At the DFT (LDA) level, Mg2 Sc1 Sn1 in P4/mmm, No. 123 shows a cell volume per atom of 20.7 Å^3/atom.
According to DFT (PBEsol), BeZnTe2 in Pmn21 (+1.2% uniaxial strain along [001]) has a cell volume per atom of 24.9 Å^3/atom.
According to DFT (PBEsol), NaSe in C2/m has a cell volume per atom of 24.2 Å^3/atom.
According to N12, ordered SrSe0.5Te0.5 in P4/mmm, No. 123 has a cell volume per atom of 33.4 Å^3/atom.
According to DFT (r2SCAN), Sr2AsI in R-3m has a cell volume per atom of 36.2 Å^3/atom.
At the DFT (r2SCAN) level, CaHe2ZrF6 in Fm-3m shows a cell volume per atom of 15.6 Å^3/atom.
According to PET-MAD-S 1.6+D3(BJ) (machine-learned potential), PtS2Cl2 in C2/m has a cell volume per atom of 20.7 Å^3/atom.
At the HSE06+D3(BJ) level, Sc4Se3SCl4 in Fmm2 shows a cell volume per atom of 23.3 Å^3/atom.